DFT results

According to r2SCAN+rVV10, a free-standing HfO<sub>2</sub> slab (parent phase: tetragonal P42/nmc, orientation: (100), cation layers: 8) (Miller indices referred to a 3.6 × 3.6 × 5.2 Å cell, 4 H<sub>2</sub>O adsorbed per 37 Å² surface cell on each side) (remark: not checked against measurements; it may have no barrier to the lower form; some molecules are loosely bound and turn easily; sensitive to the arrangement of H; only metastable) has a mean nearest-neighbor cation–anion distance in cation layer 1 from the face with higher E<sub>vac</sub> of 2.131 Å, a mean nearest-neighbor cation–anion distance in cation layer 2 from the face with higher E<sub>vac</sub> of 2.154 Å, a mean nearest-neighbor cation–anion distance in cation layer 3 from the face with higher E<sub>vac</sub> of 2.159 Å, a mean nearest-neighbor cation–anion distance in cation layer 4 from the face with higher E<sub>vac</sub> of 2.143 Å, a mean nearest-neighbor cation–anion distance in cation layer 5 from the face with higher E<sub>vac</sub> of 2.149 Å and a mean nearest-neighbor cation–anion distance in cation layer 6 from the face with higher E<sub>vac</sub> of 2.138 Å.

At the r2SCAN+rVV10 level, a substrate-free ZrO<sub>2</sub> film with a thickness of 8 cation layers, cut parallel to the (101) plane of the polar Pca21 crystal (P ∥ c, 4 H<sub>2</sub>O(ads) per face and 1 H⁺ transferred (+ face → − face) per 37 Å² cell) (remark: not checked against measurements) shows an average bond length d<sub>avg</sub> in cation layer 1 counted from the face on the positive side of the polarization of 2.150 Å, an average bond length d<sub>avg</sub> in cation layer 2 counted from the face on the positive side of the polarization of 2.139 Å, an average bond length d<sub>avg</sub> in cation layer 3 counted from the face on the positive side of the polarization of 2.146 Å, an average bond length d<sub>avg</sub> in cation layer 4 counted from the face on the positive side of the polarization of 2.146 Å, an average bond length d<sub>avg</sub> in cation layer 5 counted from the face on the positive side of the polarization of 2.148 Å and an average bond length d<sub>avg</sub> in cation layer 6 counted from the face on the positive side of the polarization of 2.147 Å.

At the r2SCAN+rVV10 level, a free-standing (011) film of 8 cation layers cut from polar orthorhombic (Pca21) Hf0.5Zr0.5O2 (polar axis c, Hf and Zr in alternate planes, 1×2 cell, with 1 × (F⁻ added on the positive face and O replaced by F on the negative face) per 75 Å² cell) (remark: not checked against measurements) shows an average bond length d<sub>avg</sub> in cation layer 1 counted from the face on the positive side of the polarization of 2.098 Å, an average bond length d<sub>avg</sub> in cation layer 2 counted from the face on the positive side of the polarization of 2.141 Å, an average bond length d<sub>avg</sub> in cation layer 3 counted from the face on the positive side of the polarization of 2.122 Å, an average bond length d<sub>avg</sub> in cation layer 4 counted from the face on the positive side of the polarization of 2.133 Å, an average bond length d<sub>avg</sub> in cation layer 5 counted from the face on the positive side of the polarization of 2.124 Å and an average bond length d<sub>avg</sub> in cation layer 6 counted from the face on the positive side of the polarization of 2.125 Å.

According to r2SCAN+rVV10, the 8-cation-layer unsupported (100) slab of anatase TiO<sub>2</sub> (space group I41/amd) (biaxially strained by +2%, no adsorbates) (remark: not checked against measurements) has a mean nearest-neighbor cation–anion distance in cation layer 1 from the surface (two-face average) of 1.889 Å, a mean nearest-neighbor cation–anion distance in cation layer 2 from the surface (two-face average) of 1.962 Å, a mean nearest-neighbor cation–anion distance in cation layer 3 from the surface (two-face average) of 1.944 Å and a mean nearest-neighbor cation–anion distance in cation layer 4 from the surface (two-face average) of 1.957 Å.